Simulation summary

formula; symmetry; method; d ln μ/d ln V of the magnetic moment μ; bulk modulus −V(∂P/∂V) [GPa]
orthorhombic Ni5Co; Cmmm; DFT-r2SCAN; 0.59; 217